Computed values

InRh2Si (P4/mmm), on the lattice of MgRh2Si by DFT (PBEsol) => resistivity at 300 K 15.2 μΩ cm
ordered Mg₀.₅Cd₀.₂₅Zn₀.₂₅Te (R3m) by DFT (PBEsol) (remark: without LO-TO splitting) => top optical phonon 279 cm⁻¹